Computed values

At the LAK on r2SCAN geometries level, an In atom (bonded to 5 O; to 6 O without the defect; 2.10 Å from the defect) at an O vacancy (charge +2; the missing O was bonded to 3 In and 1 Zn; nearest metals In at 2.1 Å, Zn at 2.2 Å, In at 2.4 Å, In at 2.9 Å and Ga at 3.0 Å) in amorphous InGaZnO4 (remark: such values missed their lab check, which had only other elements; a learned potential made the glass) shows a quadrupole coupling C_Q of ¹¹⁵In of 128 MHz.